With Meep, on r2SCAN+rVV10 with the gap of HSE06, we obtain for γ-Li$_3$PS$_4$ a WGP ER (λ = 193 nm) of 37.3 dB and a TM transmittance of the wire-grid polarizer at 193 nm of 24 %. Calculations on rhombohedral perovskite KNbO$_3$ with r2SCAN yield a magnetization M of 0.0 μB per atom. Calculations on monoclinic CuRuSe$_4$ (copper ruthenium selenide) in P2$_1$/c, no. 14 with r2SCAN yield a calculated bandgap of 0.0 eV. Calculations on rhombohedral Ir$_5$Si$_3$ (iridium silicide) in R$\bar{3}$m, no. 166 with r2SCAN yield a bulk modulus B$_0$ of 270 GPa. With r2SCAN+U, we obtain for tetragonal HgHfV$_2$O$_8$ (mercury hafnium vanadium oxide) in I$\bar{4}$, no. 82 (temperature: 300) a largest principal value of the r2SCAN+U BTE lattice thermal conductivity tensor at 300 K of 3.30 W m-1 K-1, an average lattice thermal conductivity of the isotopically pure crystal at 300 K (BTE, r2SCAN+U) of 3.00 W m-1 K-1, a Γ$_{4ph}$/Γ$_{total}$ of heat-carrying phonons at 300 K (r2SCAN+U, BTE) of 4.5 %, a phonon mean free path at 50% cumulative lattice thermal conductivity at 300 K (BTE, r2SCAN+U) of 13.1 nm, an a-axis lattice thermal conductivity κ$_{lat}$ at 300 K (r2SCAN+U, phonon BTE) of 3.30 W m-1 K-1 and a b-axis κ$_L$ at 300 K from the phonon BTE with r2SCAN+U of 3.30 W m-1 K-1. With anisotropic Eliashberg theory in r2SCAN, we obtain for tetragonal Pd$_4$Cu$_3$H$_3$ (palladium copper hydride) in I4mm, no. 107 (spin-orbit: if heavy) an anisotropic Eliashberg Tc with the r2SCAN functional (incl. SOC correction, if any) of 0.9 K. Calculations on tetragonal TiTaC$_2$ (titanium tantalum carbide) in P4/mmm, no. 123 with the Boltzmann equation for a metal (on r2SCAN's electron-phonon coupling, with PBEsol's spin-orbit correction) yield an electron MFP at 300 K (r²SCAN, incl. SOC correction if any) of 6.4 nm, an electron-phonon resistivity ρ$_e$-ph at T = 300 K of 15.41 μΩ cm, a line resistivity at 8 nm linewidth and 300 K (square cross-section, r2SCAN with any spin-orbit coupling correction) of 19.6 μΩ cm, an electron transport relaxation time τ$_{tr}$ at 300 K (Drude model, r2SCAN, incl. any SOC correction) of 7.9 fs, a maximum-to-minimum directional resistivity ratio from r2SCAN with any spin-orbit coupling correction of 1.08 and a lowest principal value of ρ$_e$-ph at 300 K from r2SCAN with any correction for spin-orbit interaction of 14.61 μΩ cm. With HSE06, we obtain for Ge2Se in Cmmm a cell volume per atom of 27 Å^3/atom.